First-principles data

r2SCAN predicts that NdCuSb₂ (P4/nmm) has a bulk modulus B_0 of 74 GPa.